r2SCAN+rVV10//rev-vdW-DF2 run on Al-terminated Ni₂Al₃(10-11) with an adlayer of NH, supercell area of 1.21 nm² (remark: not checked against measurements; the surface itself rearranges) finished: ΔEf per adsorbate at 6.6 nm^-2 vs. NH₃(g) and H₂(g), mean = -1.21 eV, ΔEf per adsorbate at 8.3 nm^-2 vs. NH₃(g) and H₂(g), mean = -1.09 eV, ΔEf per adsorbate at 10.8 nm^-2 vs. NH₃(g) and H₂(g), mean = -1.05 eV, ΔEf per adsorbate at 12.4 nm^-2 vs. NH₃(g) and H₂(g), mean = -0.92 eV, ΔEf per adsorbate at 13.2 nm^-2 vs. NH₃(g) and H₂(g), mean = -0.80 eV